Simulation summary

inverse spinel zinc orthostannate in Imma
functional: HSE06
theoretical smallest direct gap: 2.801 eV

CGe₂Si₅ in P3m1, strained +2.25% in shear between [112̄0] and [11̄00]
functional: GFN1-xTB (tight binding)
density of states within about 0.2 eV of the Fermi level: 0.100 states/eV per atom
energy relative to the unstrained cell: 0.845 meV/atom
shear stress: 0.571 GPa

HfScPdAu₃ in Imm2
functional: vdW-DF-cx
density of states within about 0.4 eV of the Fermi level: 0.348 states/eV per atom

ZrAgSn in P6₃mc
functional: MACE-MPA-0 (machine-learned potential)
volume: 21.4 Å³ per atom

L12 Pt₃In in Pm3̄m, +2.25% axial strain along [111] at fixed cross-section
functional: r²SCAN
density of states within about 0.2 eV of the Fermi level: 0.750 states/eV per atom
mean Fermi velocity: 4.053 10⁵ m/s
energy relative to the unstrained cell: 7.996 meV/atom
uniaxial stress, positive in tension: 6.737 GPa

Ag₂PbTe₃ in Imm2
functional: r2SCAN+SOC
density of states within about 0.2 eV of the Fermi level: 0.266 states/eV per atom

Rb2K3LiO2Te in Pmm2
functional: HSE06
theoretical band gap: 2.09 eV

TiMoGe₂Si₂ in F222
functional: r²SCAN
volume: 14.6 Å³ per atom

MgCd3Pb2O8 in R-3m
functional: r²SCAN
volume: 14.0 Å³ per atom

CdLu₂SiO₆ in R3̄
functional: SevenNet-l3i5 (machine-learned potential)
lowest optical phonon at the zone centre (negative if imaginary): 97.86 cm⁻¹

AgPS in Pnma, at a pressure of 3 GPa
functional: GGA-PBEsol
remark: without LO-TO splitting
highest zone-center phonon frequency: 518 cm⁻¹

GeBi₄Te₇ in P3̄m1, strained +4.5% in shear between [11̄00] and [0001]
functional: GFN1-xTB (tight binding)
energy relative to the unstrained cell: 8.378 meV/atom
shear stress: 2.155 GPa

Heusler TiCu2In in Fm-3m
functional: PBEsol+SOC
formation energy: -0.15 eV per atom

Cd₂Y in Fd3̄m, fixed Mg₂Y cell
functional: HISS+SOC
theoretical band gap: 0.00 eV

Y2LiSi2 in P4/mbm
functional: GGA-PBEsol
density of states within about 0.2 eV of the Fermi level: 0.563 states/eV per atom

LaGaOSe₂ in Pbcm
functional: r2SCAN+D3(BJ)-ATM
mean electron effective mass: 0.73 electron masses

LaBiIn₂O₆ in Imm2
functional: WC
theoretical smallest direct gap: 2.956 eV

HfReS₂Te₂ in P3m1
functional: rVV10
formation energy: -0.50 eV per atom

Rb₄HIBr₂ in P2/m
functional: HSE06
bulk modulus: 11 GPa

Ti3SbGa2N2 in P3m1
functional: GGA-PBEsol
formation energy: -0.87 eV per atom

ZrTaTi₂Si₄ in Pm
functional: GGA-PBEsol
density of states within about 0.2 eV of the Fermi level: 0.452 states/eV per atom
shear modulus (Hill average): 102.8 GPa
Young's modulus (Hill average): 256.1 GPa
Poisson's ratio (Hill average): 0.245
longitudinal speed of sound in a polycrystal: 6.846 km/s
transverse speed of sound in a polycrystal: 3.978 km/s

RbAgInF₆ in C2
functional: HSE06
volume: 19.7 Å³ per atom

Ta₄Ni₃ in P6/mmm
functional: EAM (force field)
elastic constant C44: 15.21 GPa
highest zone-centre vibration of the computed cell: 337.2 cm⁻¹
Poisson's ratio (Hill average): 0.375
longitudinal speed of sound in a polycrystal: 3.712 km/s
transverse speed of sound in a polycrystal: 1.660 km/s
elastic Debye temperature: 227.4 K

YIr3B2 in P6/mmm
functional: r2SCAN+SOC
density of states within about 0.2 eV of the Fermi level: 0.318 states/eV per atom

V₃IrPt₂ in C2/m
functional: r²SCAN
mean distance from the Pt site to its 12 nearest neighbours: 2.699 Å

hafnium mononitride (HfN) in P6₃/mmc
functional: GGA-PBEsol
resistivity at 300 K: 13.5 μΩ cm
lab value: HfN (rock-salt, Fm-3m): resistivity 33 μΩ cm (bulk, approximate)

TiTaWPt in P4mm
functional: GGA-PBEsol
elastic Debye temperature: 280.1 K

BaIr₂Cu in R3m, -2.4% (0001) biaxial strain
functional: r²SCAN
volume: 21.9 Å³ per atom

Sr3Sc2O5Te in P4/mmm
functional: GGA-PBEsol
shear modulus (Hill average): 47.41 GPa
Young's modulus (Hill average): 120.7 GPa
elastic constant C11: 173.6 GPa
elastic constant C12: 98.25 GPa
elastic constant C13: 46.54 GPa

HfNiP in P-6m2
functional: PBEsol+DMFT
largest lasting moment of a d shell in the paramagnet: 0.052 μB
largest instantaneous moment of a d shell: 0.984 μB
mass enhancement of the quasiparticles: 1.068

Ba2CaV2O8 in R-3m
functional: GGA-PBEsol
remark: without LO-TO splitting
highest zone-center phonon frequency: 925 cm⁻¹

KNaTa2O6 in Fm-3m
functional: MACE-MPA-0 (machine-learned potential)
bulk modulus: 181 GPa